[HSE06 on r2SCAN+rVV10 geometries] a vacancy of O at the 180° domain wall on (010) in polar orthorhombic (Pca21) Hf0.5Zr0.5O2, with the tetragonal pattern reversed and the polar layers in register, which is locally Pbca, cations ordered in planes that alternate along c, at +1% biaxial strain across the polar axis, charge 0, defect at (0.25, 0.25, 0.25) of the non-polar parent's cell, 4-fold O site, one defect per 53 Å² of wall (remark: not checked against measurements): trapping energy of the defect at the domain wall, positive if attractive = 0.014 eV, abs(ΔE) between the two domains = 0.016 eV
[PBEsol + transition-state theory with r2SCAN vibrations] Os2Al3 [I4/mmm], 0.2 at.% excess Os (remark: the same calculation in r2SCAN missed its lab check on diffusion in compounds; a lower path may exist; uses lower magnetic states in which it wasn't relaxed): activation energy for net-transport (non-tracer) diffusion of Os along the c axis at 300 °C = 4.08 eV, log10 of the mass-transport (non-tracer) diffusion coefficient of Os along the c axis in cm²/s at 100 °C = -57.2, log10 of the mass-transport (non-tracer) diffusion coefficient of Os along the c axis in cm²/s at 300 °C = -37.9, log10 of the mass-transport (non-tracer) diffusion coefficient of Os along the c axis in cm²/s at 400 °C = -32.6
[r2SCAN+rVV10] wurtzite GaN doped with 25% La on the cation sites, stress-free, one quasi-random Ga36La12N48 cell (remark: not checked against measurements): unit-cell edge length a = 3.375 Å, c-axis lattice constant = 5.410 Å
[transition-state theory on rev-vdW-DF2//r2SCAN+rVV10] a-SiO2 with a surface OH coverage of 4.1 per nm², reaction O-[C3H9Si]* + Hf(OtBu)4 → O-Hf(OtBu)3* + [C3H9Si]OtBu (Hf(OtBu)4 = tetrakis(tert-butoxo)hafnium) at a full inhibitor layer of (dimethylamino)trimethylsilane (bound by SiMe3(NMe2) + H* → SiC3H9* + C2H7N; 2.8 per nm²), 1.45 nm² cell, gas at 10 Pa (remark: not checked against measurements; one patch of a glass that a learned potential made; the slab has a lower form; with estimated vibrations): log10(r_net / s⁻¹) per site at 150 °C, competing reactions neglected = -36.7, log10(r_net / s⁻¹) per site at 250 °C, competing reactions neglected = -31.3, log10(r_net / s⁻¹) per site at 350 °C, competing reactions neglected = -27.6